ordered Ta₀.₂Nb₀.₈ [No. 12] / r2SCAN / average nearest-neighbor distance at the 8-coordinate Ta site: 2.866 Å
W₆Ta [No. 12] / r2SCAN / average nearest-neighbor distance at the 8-coordinate Ta site: 2.776 Å
V2Ta2Mo3 [C2/m] / r2SCAN / average nearest-neighbor distance at the 8-coordinate Ta site: 2.763 Å
W₅Ta₄ [No. 12] / r2SCAN / average nearest-neighbor distance at the 8-coordinate Ta site: 2.813 Å